We ran DD-PBE0 on HSE06 geometries on the V_O-Nb_Hf associate in monoclinic HfO2 [P21/c] (charge -2, spin 1/2, on the O site with 4 Hf at a mean 2.20 Å, about C1 symmetry, nucleus: Hf with 7 O at 2.04 to 2.28 Å, 3.45 Å from the atom with the most spin) and found that its Voronoi spin population of the atom is 0.002 electrons.

When P on Si's site next to a vacancy of C in 3C-SiC [F-43m] (3C polytype, charge +2, spin 1/2, about C3v symmetry, nucleus: Si with 4 C at 1.88 to 1.89 Å, 4.43 Å from the atom with the most spin, mean of 3 alike) is calculated with r²SCAN on HSE06 geometries, the Voronoi spin population of the atom is 0.002 electrons.

We ran DD-PBE0 on HSE06 geometries on the Cr_i-Au_Si associate in diamond cubic Si (charge +1, spin 1, about C3v symmetry, nucleus: Si with 4 Si at 2.35 to 2.36 Å, 8.21 Å from the atom with the most spin, mean of 3 alike) (remark: may be spin-contaminated) and found that its Voronoi spin population of the atom is -0.028 electrons.

When the H_i-Ti_Hf associate in HfZrO4 [Pc] (polar orthorhombic phase, Hf and Zr in alternate (001) planes, charge -3, spin 1, about C1 symmetry, nucleus: Hf with 7 O at 2.04 to 2.28 Å, 3.53 Å from the atom with the most spin) is calculated with DD-PBE0 on HSE06 geometries, the Voronoi spin population of the atom is 0.002 electrons.